Computed values

crystal & symmetry & case & measured & functional & remark & E_vac − EF [eV] \\
\hline
WMo2Si6 & Immm, No. 71 & (001) face, 19.2 Å thin film & - & PBEsol & - & 4.88 \\
Au & Im-3m, No. 229 & (110) face, 9.2 Å thin film & Au (fcc, Fm-3m): work function = 5.2 eV (single crystal, (110) face) & optB88-vdW & - & 5.28 \\
WTiO4 & Cmmm, No. 65 & (010) face, 13.7 Å thin film & - & optB88-vdW & - & 5.00 \\
Pd2Si & P-62m, No. 189 & (10-10) face, 22.4 Å thin film & Pd2Si (P-62m): work function = 5.1 eV (approximate mid-value of reported values) & PBEsol & - & 4.83 \\
CuSe2 & Pnnm, No. 58 & (010) face, 12.5 Å thin film & - & r2SCAN & - & 5.29 \\
alpha-Sr2VO4 & - & (001) face, 12.6 Å thin film & - & r2SCAN & - & 1.96 \\
W2Mo3 & C2/m, No. 12 & (100) face, 19.4 Å thin film & - & r2SCAN & - & 4.10 \\
zinc-blende FeN & F-43m, No. 216 & (110) face, 7.4 Å thin film & - & PBEsol & doubtful & 5.11 \\